Calculated properties

HSE06 hybrid DFT predicts that Tl$_2$Sr$_2$O$_5$ (Cmc2$_1$) has a calculated band gap of 2.19 eV.
r2SCAN meta-GGA predicts that V6W5Ir (Immm) has a calculated band gap of 0.00 eV.